| Formula | Case | Method | Remark | A_iso(¹³C) [MHz] | Dipolar ¹³C hyperfine coupling constant T (A∥ = a_iso + 2T) [MHz] |
|---|---|---|---|---|---|
| 4H-silicon carbide | Fe at the Si position (FeSi), 4H polytype, charge +2, spin 1, on the hexagonal site of Si, about C3v symmetry, nucleus: C with 1 Fe at 1.91 Å and 3 Si at 1.92 to 1.93 Å, 1.91 Å from the atom with the most spin, mean of 3 alike | r2SCAN on HSE06 geometries | may be spin-contaminated; in a test radical the isotropic part was over 25% off the all-electron value | -9.59 | -3.18 |